First-principles data

SrCu5Ga7 [Imm2]
functional: r2SCAN meta-GGA
states at the Fermi level per eV per atom of its element (Sr 4d): 0.35
states at the Fermi level per eV per atom of its element (Cu 3d): 0.091
states at the Fermi level per eV per atom of its element (Ga 4s): 0.088
states at the Fermi level per eV per atom of its element (Ga 4p): 0.25

AuGaTi [Immm, No. 71]
functional: r2SCAN meta-GGA
states at the Fermi level per eV per atom of its element (Ti 3d): 0.98
states at the Fermi level per eV per atom of its element (Au 5d): 0.086
states at the Fermi level per eV per atom of its element (Ga 4s): 0.014
states at the Fermi level per eV per atom of its element (Ga 4p): 0.16

Ca2Pd3Pt [R-3m]
functional: r2SCAN meta-GGA
states at the Fermi level per eV per atom of its element (Ca 3d): 0.18
states at the Fermi level per eV per atom of its element (Pd 4d): 0.50
states at the Fermi level per eV per atom of its element (Pt 5d): 0.60

PScTi2 [Cmcm, No. 63]
functional: r2SCAN meta-GGA
states at the Fermi level per eV per atom of its element (Sc 3d): 0.38
states at the Fermi level per eV per atom of its element (Ti 3d): 0.93
states at the Fermi level per eV per atom of its element (P 3p): 0.041

Ge2La3NiSn3 [P-62m, No. 189]
functional: r2SCAN meta-GGA
states at the Fermi level per eV per atom of its element (La 5d): 0.59
states at the Fermi level per eV per atom of its element (La 4f): 0.089
states at the Fermi level per eV per atom of its element (Ni 3d): 0.60
states at the Fermi level per eV per atom of its element (Sn 5s): 0.091
states at the Fermi level per eV per atom of its element (Sn 5p): 0.32
states at the Fermi level per eV per atom of its element (Ge 4s): 0.060

Ag3Al4Ga2 [P-1, No. 2]
functional: r2SCAN meta-GGA
states at the Fermi level per eV per atom of its element (Ag 4d): 0.067
states at the Fermi level per eV per atom of its element (Ga 4s): 0.11
states at the Fermi level per eV per atom of its element (Ga 4p): 0.26
states at the Fermi level per eV per atom of its element (Al 3p): 0.25

HfZrAl2 [P4/mmm]
functional: r2SCAN meta-GGA
states at the Fermi level per eV per atom of its element (Hf 5d): 0.93
states at the Fermi level per eV per atom of its element (Zr 4d): 1.02
states at the Fermi level per eV per atom of its element (Al 3p): 0.25

double perovskite NiO6ReSr2
functional: r2SCAN+U
states at the Fermi level per eV per atom of its element (Sr 4d): 0.084
states at the Fermi level per eV per atom of its element (Ni 3d): 0.032
states at the Fermi level per eV per atom of its element (Re 5d): 2.14
states at the Fermi level per eV per atom of its element (O 2p): 0.24

ScTiTe4 [P2/m]
functional: r2SCAN+rVV10
states at the Fermi level per eV per atom of its element (Sc 3d): 0.17
states at the Fermi level per eV per atom of its element (Ti 3d): 0.29
states at the Fermi level per eV per atom of its element (Te 5s): 0.006
states at the Fermi level per eV per atom of its element (Te 5p): 0.36

HfCo8Zn3 [P3m1]
functional: r2SCAN meta-GGA
states at the Fermi level per eV per atom of its element (Hf 5d): 0.54
states at the Fermi level per eV per atom of its element (Co 3d): 0.98
states at the Fermi level per eV per atom of its element (Zn 3d): 0.014

La8P3SbTe4 [R-3m, No. 166]
functional: r2SCAN+rVV10
states at the Fermi level per eV per atom of its element (La 5d): 0.63
states at the Fermi level per eV per atom of its element (La 4f): 0.088
states at the Fermi level per eV per atom of its element (Sb 5s): 0.002
states at the Fermi level per eV per atom of its element (Sb 5p): 0.079
states at the Fermi level per eV per atom of its element (P 3p): 0.049
states at the Fermi level per eV per atom of its element (Te 5s): 0.002

Mg2Pd6Te [P-62m]
functional: r2SCAN meta-GGA
states at the Fermi level per eV per atom of its element (Pd 4d): 0.21
states at the Fermi level per eV per atom of its element (Te 5s): 0.058
states at the Fermi level per eV per atom of its element (Te 5p): 0.33